Calculated properties

Formula  Symmetry  Case  Method  Remark  Result
monoclinic Ga3YLa2N6  C2  -  vdW-DF  -  hole effective mass (harmonic mean over directions) 1.496 mₑ
NaLiRu2O6  C2  -  MACE-MPA-0 (machine-learned potential)  doubtful: it relaxed to a cell whose proportions differ from the given one's by over 8%  formation energy -1.34 eV per atom
rhombohedral TaHfC2  R-3m  Nb-on-Ta substitution, 1 out of 7  DFT (r2SCAN)  -  cell length a 3.208 angstrom; c-axis lattice parameter 15.79 angstrom; mean distance between the dopant and its 6 nearest neighbours 2.259 angstrom; volume change per atom 0.087 %
ZrS2  Fd-3m  -  DFT (r2SCAN)  -  mean atomic volume 23.8 Å³ per atom
orthorhombic W2Co4SiGe3  Amm2  -  DFT (r2SCAN)  -  mass density 10.84 g/cc; average nearest-neighbour interatomic distance 2.318 angstrom; cell length a 5.057 angstrom; b-axis lattice constant 5.055 angstrom; c-axis lattice parameter 10.18 angstrom; average distance from Si to its 5 nearest neighbors 2.221 angstrom
rhombohedral Hg3MgSeTe3  R3m  (11-20) slab, 4.5 Å thick layer  DFT (r2SCAN)  -  average nearest-neighbour interatomic distance 2.690 angstrom; separation of the film's two opposite outermost atomic planes 2.976 angstrom; shortest interatomic distance d_min 2.590 angstrom
orthorhombic Hg4CdS2Se3  Imm2  -  DFT (r2SCAN)  -  formation energy -0.34 eV per atom
monoclinic AlGa6N7  Cm  neutral missing N atom (site 2 of 7), 28-atom supercell, elemental reference states  DFT (LDA)  doubtful: it includes the strain energy of another functional's geometry  energy of formation 4.28 eV
CsCrTe2  R-3m  (11-20) surface, 4.1 Å film  DFT-PBEsol  -  specific surface energy 0.26 J/m^2
tetragonal AlB2N2P  I-4m2  (100) slab, 5.9 Å thick layer  DFT (r2SCAN)  doubtful: the cells may differ in a second way, such as a distortion that only some of them made, so their differences needn't come from the stated change  calculated lowest direct band-gap energy E_dir 1.357 eV
SrPdRhGe2  I-4m2  neutral Sr vacancy, 25-atom cell  DFT-PBEsol  -  density of states within about 0.4 eV of the Fermi energy 0.564 states/eV per atom
rhombohedral In3TiMg2S8  R-3m  -  DFT-PBEsol  -  density of states within about 0.4 eV of the Fermi energy 0.274 states/eV per atom; spin polarisation near the Fermi level 69.14 %; maximum local spin moment 0.690 μB